Calculated properties

When Ba₂LaTaO₆ (C2/m, #12) is calculated with DFT-PBEsol, the enthalpy of formation is -3.21 eV/atom.
We ran r²SCAN+D3(BJ) on Sn2TeSe6 (P-31m) and found that its enthalpy of formation is -0.29 eV/atom.
When AgCu₄NiSn₂ (Pm, #6) is calculated with WC, the enthalpy of formation is 0.03 eV/atom.
When ordered In₀.₆Ga₀.₄Sb (I-4m2, #119) is calculated with DFT-PBEsol, the enthalpy of formation is -0.08 eV/atom.